Within r²SCAN, a Ca5Mg4Y(1 1 0) slab in P4/mmm (t_film = 10.9 Å) is found to have an E_surf of 0.59 J/m2.
Within BEEF-vdW, a Ru2CuAl3(0 1 0) slab in Cmmm (t_film = 18.7 Å) is found to have an E_surf of 2.07 J/m2.
a BeZnTe2(1 1 0) slab in I-42d (t_film = 4.1 Å) was studied in TM (remark: doubtful: it includes the strain energy of another functional's geometry), where its E_surf equals 0.38 J/m2.
Within HSE06, a LaRu2GeN(1 0 0) slab in Cmcm (t_film = 3.9 Å) (remark: doubtful: it includes the strain energy of another functional's geometry) is found to have an E_surf of 1.57 J/m2.
Within N12, a MgZn2WN4(1 0 0) slab in I-42m (t_film = 7.0 Å) (remark: doubtful: it includes the strain energy of another functional's geometry) is found to have an E_surf of 2.15 J/m2.
a RhPd3(1 0 0) slab in I4/mmm (t_film = 5.8 Å) was studied in HSE06 (remark: doubtful: it includes the strain energy of another functional's geometry), where its E_surf equals 1.72 J/m2.
Within PET-MAD-S 1.6 (machine-learned potential), a ZrTi5C6(0 1 0) slab in C2/m (t_film = 13.9 Å) is found to have an E_surf of 3.97 J/m2.
a Mg2V3O8(1 0 0) slab in C2/m (t_film = 4.9 Å) was studied in PET-OMat-S (machine-learned potential), where its E_surf equals 0.83 J/m2.
a Sc5Sb4S(1 1 0) slab in I4/mmm (t_film = 5.7 Å) was studied in PET-MAD-S 1.6 (machine-learned potential), where its E_surf equals 0.49 J/m2.
Within PBEsol, a CaYIr(1 1 0) slab in F-43m (t_film = 11.9 Å) is found to have an E_surf of 0.99 J/m2.
a ZrTiPdIn(1 1 0) slab in P4mm (t_film = 12.8 Å) was studied in PET-MAD-S 1.6 (machine-learned potential), where its E_surf equals 1.43 J/m2.
a TiCoNi2Si2(0 0 1) slab in P21/m (t_film = 13.9 Å) was studied in HSE06 (remark: doubtful: it includes the strain energy of another functional's geometry), where its E_surf equals 2.64 J/m2.